Simulation summary

formula; case; method; remark; adsorption energy penalty vs. the clean surface (positive = weaker binding) [eV]
Mo((CH3)3CN)2(N(CH3)2)2 adsorbed on Mo(321) precovered with 7.8 H per nm²; cell cross-section 1.67 nm^2; rev-vdW-DF2; "this method missed its lab check on clean surfaces; an adsorbed state may be short-lived"; 0.49
adsorbed COOH on the iridium (211) surface already bearing 1.6 methylcyclopentadienyl groups per square nanometer; cell cross-section 1.82 nm^2; rev-vdW-DF2; "this method missed its lab check on clean surfaces; the clean surface's cell may differ in width"; -0.01